MnFe2Al (F-43m), neutral Al vacancy, 32-atom cell / r2SCAN / D(E) averaged from about 0.4 eV below to about 0.4 eV above EF: 0.899 states/eV per atom / spin polarization near the Fermi level: -0.27 %
Ru3Ni (P-6m2), (11-20) surface, 6.7 Å film / PBEsol / D(E) averaged from about 0.2 eV below to about 0.2 eV above EF: 1.434 states/eV per atom
MgPd7As2Te2 (I4/mmm), P substituting for As, 1 in 4 / TM / D(E) averaged from about 0.4 eV below to about 0.4 eV above EF: 0.409 states/eV per atom
ScTiSi (P4/nmm), point defect Ta_Ti, site fraction 1/8 / AM05 (remark: doubtful: it includes the strain energy of another functional's geometry) / ΔE_sub: 0.20 eV